Simulation summary

At the PBEsol level, Pd9Sb9Ti7 (C2) shows a density of 7.72 g/cm³ and a states at Fermi level of 0.46 per eV per atom. At the PBE0 level, NaScTi2O6 (P21/m) shows a theoretical least direct gap of 5.79 eV and a density of 3.24 g/cm³. According to r²SCAN, AlAsCaO4 (Ccc2) (remark: without LO-TO splitting) has a top optical phonon of 829 cm⁻¹. According to r2SCAN+rVV10, the (10-1) face of Cs4S3Te3 (P2_1/m) has a surface energy of 0.26 J/m². According to r2SCAN+rVV10, AlBiCdMgTe2 (Imm2) has a bulk modulus of 41 GPa. At the r2SCANh level, Ge2LuO7Rb3 (P6_3/mmc) shows a theoretical band gap of 4.78 eV. According to r²SCAN, La4Pt3 (R-3c) has a least plasma energy over polarisations of 2.01 eV, a ratio of the second-greatest to the greatest of the three principal plasma energies of 0.95, a share of sunlight that a flat surface absorbs of 42 %, a transmittance of daylight through a film 10 nm thick of 42 %, a plasmonic quality −ε1/ε2 at 350 nm of 0.00 and a reflectance at 350 nm of 41 %. At the r²SCAN level, PdSi3Tm2 (P6/mmm) shows an energy of formation of -0.93 eV per atom. At the r²SCAN level, Al3As4Ga (P-4m2) shows an energy of formation of -0.58 eV per atom. At the r²SCAN level, CuSe4Tl (Pna2_1) shows an electronic permittivity by r2SCAN of 11.29. According to r2SCANh, tetragonal perovskite O3PbV has an energy of formation of -2.18 eV per atom. At the r2SCAN+rVV10 level, the (11-26) face of AgGe2SbTe4 (R3m) (remark: perhaps lowered by a distortion) shows a surface energy of 0.45 J/m². At the LDA level, Na2Pd3B (P6/mmm) shows a volume of 16.5 Å³ per atom. At the r²SCAN level, the (100) surface of BeNb2SiO8 (I-4m2) shows a surface energy of 0.98 J/m². According to r²SCAN, Al2O6Se (P321) (temperature: 300) has a lattice thermal conductivity along c at 300 K by the Boltzmann equation in r2SCAN of 19.52 W/(m K). According to r2SCAN+rVV10, Al2AuCuTe4 (I-42m) has a net moment of 0.00 μB per atom. At the r2SCAN+rVV10 level, the (10-12) face of InTe (P6_3/mmc) shows a surface energy of 0.40 J/m². According to r2SCAN+U, CdV4O9 (P4/n) has a largest atomic moment of 0.71 μB, a magnetisation of 0.00 T and a lead of parallel spins over the best other order of -2 meV per magnetic atom. According to Boltzmann equation in r2SCAN+rVV10, BeSe2Zn (P-4m2) (temperature: 300, grain: 20) has a mean lattice thermal conductivity at 300 K by the Boltzmann equation in r2SCAN of 23.41 W/(m K), a lattice thermal conductivity in its worst direction at 300 K by the Boltzmann equation in r2SCAN of 19.05 W/(m K), a ratio of the best direction's lattice thermal conductivity to the worst's at 300 K by the Boltzmann equation in r2SCAN of 1.34, a mean width of the phonons, as a share of their frequency, at 300 K by the Boltzmann equation in r2SCAN of 0.50 %, a share of the lattice thermal conductivity that is tunnelling between modes at 300 K by the Boltzmann equation in r2SCAN of 0.00 % and a mean lattice thermal conductivity in r2SCAN with dispersion forces at 300 K in grains of 20 nm of 5.2 W/(m K). At the r²SCAN level, the (110) face of AlIr3Si3 (P4_12_12) (remark: perhaps lowered by a distortion) shows a surface energy of 1.96 J/m². At the r2SCAN+U level, Ca2FeO12Si4Zn (C2) shows a net moment of 0.00 μB per atom. According to r2SCAN+rVV10, Cu2Se (P42_12) has a density of 6.38 g/cm³, an energy above competing phases of 59 meV/atom, a cohesive energy of 3.75 eV/atom and a states at Fermi level of 0.02 per eV per atom. When Cu2Se (cubic, Fm-3m) is measured, the density is 6.749 g/cm³ (303 K). When Cu2Se (phase not stated) is measured, the cohesive energy is 3.34 eV per atom (heats of formation). According to r2SCANh, C4N8SiSr2 (I-42m) has a net moment of 0.00 μB per atom. At the r²SCAN level, BLiSi (F-43m) shows a net moment of 0.00 μB per atom.